{"formula": "clean Ge(100)-p(2×2) buckled-dimer surface after addition of 3.1 F atoms per nm²", "case": "recoil ejection of F from the surface, primary knock-on atom F in the topmost position, 1 F–Ge bond to the slab, directed along the normal toward vacuum, 1.28 nm² cell, 0 K", "xc": "r2SCAN molecular dynamics", "remark": "this method missed its lab check on differences between elements' cohesive energies; from the kinematics of one elastic head-on hit from behind, so not a sputtering threshold", "He ion energy required to give the threshold recoil in a head-on elastic collision [eV]": 8.81, "Ne ion energy required to give the threshold recoil in a head-on elastic collision [eV]": 5.07, "Ar ion energy required to give the threshold recoil in a head-on elastic collision [eV]": 5.80, "Kr ion energy required to give the threshold recoil in a head-on elastic collision [eV]": 8.41, "Xe ion energy required to give the threshold recoil in a head-on elastic collision [eV]": 11.5, "critical electron-beam energy for recoil ejection [keV]": 42.1}
{"formula": "Zr(NMe2)4 adsorbed on β-Si3N4(0001) with 6.0 OH and 6.0 NH per nm²", "case": "adsorbed without dissociation, 0.67/nm²", "xc": "HSE06-D3//r2SCAN+rVV10", "remark": "not checked against measurements; the surface is metastable, as it has a lower form; at best metastable, as a reacted form is lower in r2SCAN+rVV10", "E_slab+ads − E_slab − E_ads,free [eV]": -1.09}
{"formula": "Zr(N(CH3)2)3 adsorbed on Al-terminated D023-ZrAl3(110)", "xc": "r2SCAN+rVV10//rev-vdW-DF2", "remark": "the same calculation in rev-vdW-DF2 missed its lab check", "reaction energy to form it from solid zirconium and gaseous CH4, NH3 and H2 [eV]": 2.32}
{"formula": "reaction Cu(acac)2(g) + 4 [AlH(CH3)2]2(g) → CuAl2(s) + 2 Al(acac)(CH3)2(g) + 4 Al(CH3)3(g) + 4 H2(g)", "case": "acac: acetylacetonate", "xc": "optB88-vdW//rev-vdW-DF2", "remark": "this method missed its lab check, putting depositions too far uphill", "electronic reaction energy ΔEr [eV]": -2.72, "Gibbs free energy of reaction at 200 °C and 1 bar partial pressure of each gas [eV]": -6.19, "Gibbs free energy of reaction at 300 °C and 1 bar partial pressure of each gas [eV]": -6.85, "Gibbs free energy of reaction at 400 °C and 1 bar partial pressure of each gas [eV]": -7.52}